binary-encounter-Bethe (BEB) theory on G0W0 levels//ωB97X-D3(BJ) gives gaseous TaFCl3 (name: trichlorofluorotantalum) (remark: not checked against measurements) a σ_max (total electron-impact ionization) of 15.5 Å² and an electron energy at which the ionization cross section peaks of 74 eV.
binary-encounter-Bethe (BEB) theory on G0W0 levels//ωB97X-D3(BJ) gives gaseous MnMe(CO) (name: carbonyl(methyl)manganese) (remark: not checked against measurements; a structure keeps a stray imaginary mode) a σ_max (total electron-impact ionization) of 10.7 Å² and an electron energy at which the ionization cross section peaks of 82 eV.
binary-encounter-Bethe (BEB) theory on Hartree-Fock orbitals with an ωB97M-V threshold gives gaseous Zn(SMe)2 (name: bis(methanethiolato)zinc) (remark: this method missed its lab check) a σ_max (total electron-impact ionization) of 16.1 Å².
binary-encounter-Bethe (BEB) theory on Hartree-Fock orbitals with an ωB97M-V threshold predicts that gaseous GeH(vinyl) (name: hydrido(vinyl)germanium) (remark: this method missed its lab check) has a σ_max (total electron-impact ionization) of 9.25 Å².